First-principles data

rhombohedral KLi₆TaO₆ (R3̄m, No. 166) by HSE06 -> atomic volume 9.9 A^3/atom
orthorhombic Au₄In₃Sn (Pmm2, No. 25) by r2SCAN+rVV10 -> atomic volume 20.8 A^3/atom